Computed values

HfAl2Ga (No. 22) | DFT-PBEsol (remark: doubtful: two programs disagree under PBEsol) | energy of mixing from HfGa3 and HfAl3 in the I4/mmm structure: 6.114 meV/atom
Hf2AlGa5 (Cmmm) | HSEsol (remark: doubtful: it includes the strain energy of another functional's geometry) | energy of mixing from HfGa3 and HfAl3 in the I4/mmm structure: 17.24 meV/atom